Simulation summary

Task: estimate the SCAN+rVV10 result for LiTe2Y (P-3m1).
Answer: directionally averaged hole effective mass (harmonic mean) 0.339 mₑ

Task: estimate the r²SCAN result for Br6GeNa2Sn (R3) (remark: doubtful: the cell's symmetry or starting geometry may have kept it from a lower structure).
Answer: directionally averaged hole effective mass (harmonic mean) 0.345 mₑ